Simulation summary

- monoclinic HfO2(-111) hydroxylated to 2.3 bridged and 2.3 terminal OH groups/nm², F atom (bonded to 2 Hf of the surface) of reacted ClF3 (split into ClF2 (on Hf) and F (on Hf)), areal coverage of 0.76 per square nanometer: r²SCAN+rVV10 (remark: other products may be lower) length of the shortest bond from fluorine to surface hafnium 2.09 Å, longest F–Hf bond length to the surface 2.27 Å, height along the surface normal, measured from the adsorbate-free slab's topmost heavy atom -0.4 Å